compound; system; functional; total intrinsic atomic orbital (IAO) charge on the outer waters [e]
aqueous [Mg(C4H3O6)(H2O)4]⁻; "octahedral, singlet, ligand bound by 1 alcohol O and 1 alcohol OH, protonated at coordinated alcohol O; ligand, in any protonation state: L-tartrate"; ωB97M-V/SMD//B3LYP-D4 with 12 explicit outer waters; -0.24